First-principles data

Q: What does PBE give for a neutral Ni-site vacancy (site 1 of 2) in CoNi3Si8 (Cmmm, #65) (24-atom simulation cell, with respect to the elemental phases)?
A: The formation energy E_f is 2.59 eV.

Q: What does PBE0@PBE give for Y3NbO7 (Cmcm)?
A: The theoretical E_gap is 5.55 eV.

Q: What does PBE give for AlBiMg14 (P-6m2, #187)?
A: The density of states within about 0.4 eV of the Fermi energy is 0.435 states/eV per atom.

Task: estimate the SevenNet-l3i5 (machine-learned potential) result for the (11-20) facet of epsilon-Fe (3.6 Å thin film).
Answer: E_surf 1.97 J m⁻²
Experiment gives Fe (bcc, Im-3m) a mean surface energy of 2.1 J/m².

Task: estimate the PBE result for a neutral Mo-site vacancy in C2Mo3P (R32, #155) (periodic cell with 24 atoms).
Answer: density of states within about 0.4 eV of the Fermi energy 0.397 states/eV per atom

Q: What does EAM (force field) give for FeCo2Ni5 (Pm)?
A: The K0 is 171 GPa.

Task: estimate the r2SCAN+SOC result for a neutral Ti-site vacancy (site 1 of 3) in HfN3Ti2 (P2/m, #10) (periodic cell with 24 atoms).
Answer: density of states within about 0.4 eV of the Fermi energy 0.332 states/eV per atom

Task: estimate the PET-OMat-S (machine-learned potential) result for the (110) facet of Al4CuPt (Cmme, #67) (8.9 Å thin film).
Answer: E_surf 1.08 J m⁻²